DFT results

compound & case & method & remark & result \\
\hline
clean AlN(10$\bar{1}$0) & surface Al atom (bonded to 3 N; 2.8 Å below the adsorbate-free surface's top heavy atom) beside intact adsorbed BF3, surface coverage 1.08 nm⁻² & r2SCAN ΔSCF on r2SCAN+rVV10 geometries & its lab check passed, but had no case like this; its calibration, in a metal, may not carry over; at best metastable, as a reacted form is lower; a bond of the surface opens & binding energy E$_b$ of the aluminum 2p3/2 level with respect to the vacuum level of the surface without adsorbates (calibrated to one measured line) 78.60 eV \\
(0001) face of beta-Si$_3$N$_4$ bearing 6.0 OH and 6.0 NH species per square nanometre & Al atom (bonded to 3 Cl, and to O of the surface) of intact adsorbed AlCl3, surface coverage 0.67 nm⁻² & PBEsol ΔSCF on r2SCAN+rVV10 geometries & its lab check passed, but had no case like this; the surface is metastable, as it has a lower form; its calibration, in a metal, may not carry over; a bond of the surface opens & binding energy E$_b$ of the aluminum 2p3/2 level with respect to the vacuum level of the surface without adsorbates (calibrated to one measured line) 80.12 eV \\
bare α-Al2O3(0001) & surface Al atom (bonded to 5 O; 0.7 Å below the adsorbate-free surface's top heavy atom) beside intact adsorbed SnCl4, coverage 0.73 per nm² & HSE06 ΔSCF on r2SCAN+rVV10 geometries & its lab check passed, but had no case like this; partly dissociated, with a bond stretched by over 18%; its calibration, in a metal, may not carry over; at best metastable, as a reacted form is lower & binding energy E$_b$ of the aluminum 2p3/2 level with respect to the vacuum level of the surface without adsorbates (calibrated to one measured line) 78.42 eV \\
bare Al(111) & surface Al atom (bonded to 8 Al, and to F of the adsorbate; level with the adsorbate-free surface's top heavy atom) beside the adsorbed product of the step WF5* → WF4* + F* (earlier: WF6 dissociates at its bond to F), coverage 0.91 per nm² & RPBE ΔSCF on r2SCAN+rVV10 geometries & its lab check passed, but had no case like this; not fully relaxed in its magnetic state; may be in another magnetic state; the product may have lower forms & Al 2p3/2 BE (vs. E$_F$, one-point calibration to experiment) 73.31 eV; Al 2p3/2 binding energy shift relative to the substrate peak 0.67 eV \\
clean NiAl(110) & surface Al atom (bonded to 6 Ni and 2 Al, and to N of the adsorbate; 0.2 Å above the adsorbate-free surface's top heavy atom) beside intact adsorbed EtNH2, surface coverage 1.08 nm⁻² & PBEsol ΔSCF on r2SCAN+rVV10 geometries & its lab check passed, but had no case like this; its calibration, in a metal, may not carry over & Al 2p3/2 BE (vs. E$_F$, one-point calibration to experiment) 72.77 eV \\
fluorinated monoclinic HfO$_2$($\bar{1}$11) surface (18.3 F/nm²) & Al atom (bonded to O and 2 C, and to F of the surface) of intact adsorbed AlMe2(OiPr), surface coverage 0.76 nm⁻² & HSE06 ΔSCF on r2SCAN+rVV10 geometries & its lab check passed, but had no case like this; the surface is metastable, as it has a lower form; its calibration, in a metal, may not carry over; a bond of the surface opens & binding energy E$_b$ of the aluminum 2p3/2 level with respect to the vacuum level of the surface without adsorbates (calibrated to one measured line) 80.32 eV \\